Na<sub>4</sub>AuHCl<sub>2</sub> (No. 10) | MACE-MPA-0 (machine-learned potential) (remark: without LO-TO splitting) | top optical phonon: 509 cm⁻¹
orthorhombic palladium monosilicide, -1.2% uniaxial strain along [001] | PET-OMat-S (machine-learned potential) (remark: without LO-TO splitting) | top optical phonon: 364 cm⁻¹
Sr4Ag2N (I4/mmm) | DFT (r2SCAN) | resistivity from phonons at 300 K (in the basal plane): 28.08 μΩ cm | resistivity from phonons at 300 K (along c): 41.13 μΩ cm | electron-phonon coupling constant λ: 0.200 | electrons' mean free path at 300 K: 11.93 nm
LiFe<sub>2</sub>Si (No. 225) | DFT (r2SCAN) (remark: doubtful) | lowest optical phonon at the zone centre (negative if imaginary): 53.16 cm⁻¹